crystal	symmetry	case	functional	remark	volume [Å³ per atom]
trigonal TaW₃Se₇Te	P3m1	-	r2SCAN+D3(BJ)	-	21
tetragonal HfNbInAl	P4mm	-	TM	-	19
rhombohedral MgInAlO₄	R3m	+1% strain applied along the [0001] axis	DFT (r2SCAN)	-	11
In2N	R-3m	-	PET-MAD-S 1.6 (machine-learned potential)	-	17
tetragonal ordered Ba₀.₂₅Sr₀.₇₅NiSi	I4mm	under 4 GPa	PET-MAD-S 1.6 (machine-learned potential)	-	20
cubic Cr₃Al	Pm-3n	-	AM05	-	12
orthorhombic ordered Rb₀.₅Cs₀.₅NaSe₀.₅S₀.₅	Imm2	-	vdW-DF2	-	32
cubic Sc₃SiC	Pm-3m	-	DFT-LDA	-	16
monoclinic ordered GeS₀.₅Te₁.₅	Cm	under biaxial strain of +1.6% in the (001) plane	rVV10	doubtful: it relaxed to a cell whose proportions differ from the given one's by over 8%	34
PdNiGe	P4/nmm	-	hybrid DFT (HSE06)	-	13
Ta2NbC2Si	I4mm	-	hybrid DFT (HSE06)	-	14
TiCoAuGa	I-4m2	at 4 GPa	PET-OMat-S (machine-learned potential)	doubtful: it relaxed to a cell whose proportions differ from the given one's by over 8%	14